- MgTi4O8 (F-43m): HSE D(E) averaged from about 0.4 eV below to about 0.4 eV above E_F 0.280 states/eV per atom
- HgAlSCl (P3m1), (11-20) surface, 5.4 Å film: HISS+SOC conduction band minimum below the vacuum level 3.7 eV
- Ti3V (Cmcm), (001) surface, 8.5 Å film: PET-MAD-S 1.6 (machine-learned potential) surface energy γ 2.1 J m⁻²
- Ta4CrC4 (I4/m): PET-OMat-S (machine-learned potential) average volume per atom 12 Å3/atom
- InAl5P6 (C222), neutral In(P) (next to 4 Al), 24-atom cell: revTPSS (remark: doubtful) total spin moment per cell 0.348 Bohr magnetons, maximum atom-resolved spin moment 0.071 Bohr magnetons
- Pt2NiAl4 (R-3m): GGA-PBEsol (remark: without LO-TO splitting) highest optical phonon frequency at Γ 337 cm⁻¹
- K2LiAlP2 (Ibam): GGA-PBEsol a-axis length 6.092 Å, cell parameter along the b axis 14.66 Å, cell length c 6.057 Å, calculated density 2.137 g cm⁻³, ⟨d_NN⟩ 2.734 Å, average distance from Al to its 4 nearest neighbors 2.421 Å
- SrCu2Se2 (P-3m1): r²SCAN a-axis length 4.161 Å, cell length c 7.018 Å
- fcc Cu, Rh(Cu), 1 in 27: r²SCAN (remark: doubtful) substitution energy E_sub -0.1 eV
- NbW3C4 (Fmm2): PET-OMat-S (machine-learned potential) G_H 235.8 GPa, isotropic Young's modulus in the Voigt–Reuss–Hill (VRH) scheme 577.0 GPa, max. Γ phonon freq. (computed cell) 663.0 cm⁻¹, alloy formation enthalpy from the P-6m2 parent compounds WC and NbC -28.35 meV/atom, isotropic Poisson ratio (VRH) 0.223, longitudinal sound velocity v_l (polycrystalline) 7.063 km s⁻¹
- FeCo2Pt (P4mm), neutral Vac(Co) (next to 8 Co and 4 Fe), 32-atom cell, from the pure elements: optPBE-vdW (remark: doubtful: it includes the strain energy of another functional's geometry) defect formation energy 1.4 eV
- Ca2CoO3 (Immm): GGA-PBEsol (remark: doubtful) spin polarization ratio near the Fermi energy -68.30 %
- Ta2WC3 (I4/mmm), (001)-oriented surface, 19.8 Å film: DFT-LDA vacuum work function 4.3 eV
- Zr2CoGe (P2_1/m): MACE-MPA-0 (machine-learned potential) average volume per atom 18 Å3/atom
- Fe5Ga (C2/m), (100)-oriented surface, 3.4 Å film: HSE calculated VBM–CBM gap 0.0 eV
- CaMn2NAs (Cmcm), neutral Vac(N), 30-atom cell, from the pure elements: BEEF-vdW (remark: doubtful: it includes the strain energy of another functional's geometry) defect formation energy 2.9 eV